DFT results

Crystal; Case; Theory; Remark; RA_doped − RA_clean [fΩ m²]; Sharvin-corrected specific resistance [fΩ m²]; Average reflection probability R [%]; Conductance per area from the Landauer formula [×10¹⁵ S/m²]
Mo at the Σ9 (114)[1-10] symmetric tilt grain boundary in fcc Ir; substituting for Ir, 3.19 solute atoms per nm²; PBEsol + spin-orbit coupling + Landauer transport; "the same calculation in r2SCAN missed its lab check on pure metals' clean boundaries; a lower structure may exist; may not be converged"; 0.146; 0.731; 58.7; 0.8041
Sn segregated to the Σ3 (111)[1-10] symmetric tilt GB in body-centred cubic W; on W sites, solute coverage 5.75 atoms/nm²; r2SCAN + Landauer transport; "this method missed its lab check on pure metals' clean boundaries; may not be converged"; 0.62; 2.09; 63.9; 0.3048
Ta at the Σ19 symmetric tilt GB in fcc Cu with boundary plane (331) and tilt axis [1-10]; on Cu sites, solute coverage 0.9 atoms/nm²; LAK + Landauer transport; "the same calculation in r2SCAN missed its lab check on pure metals' clean boundaries; may not be converged"; 0.193; 0.456; 34.5; 0.7553
S substituting for Al at the Σ5 (310)[001] symmetric tilt grain boundary in θ-CuAl2; solute coverage of 1.1 nm⁻²; PBEsol + Landauer transport; "the same calculation in r2SCAN missed its lab check on pure metals' clean boundaries; may include another fault beside the boundary; may not be converged"; 0.19; 0.637; 37.9; 0.5943
Ru at the Σ3(111)[1-10] coherent twin boundary in fcc Rh; on Rh sites, solute coverage 5.33 atoms/nm²; PBEsol + Landauer transport; "the same calculation in r2SCAN missed its lab check on pure metals' clean boundaries; the solute hardly binds there; the solute's site lies off the boundary plane; may not be converged"; 0.0536; 0.131; 22.4; 1.706
Ni impurity in a Σ3(110) twist boundary of BCC Mo; on Mo sites, solute coverage 2.37 atoms/nm²; PBEsol + Landauer transport; "the same calculation in r2SCAN missed its lab check on pure metals' clean boundaries; may not be converged"; 0.079; 0.820; 49.5; 0.6043